Calculated properties

TaNb3W3Mo (R3m), neutral Nb-on-W antisite (next to 1 Mo, 4 Nb, 3 Ta and 6 W), 32-atom cell, from the pure elements
functional: MS-B86bl
remark: doubtful: it includes the strain energy of another functional's geometry
E_f: 0.09 eV

Hf₄Ti₂CN₅ (P3m1), neutral N vacancy defect (site 1 of 5), 48 atoms per supercell, pure elements as reference
functional: r2SCAN
E_f: 3.16 eV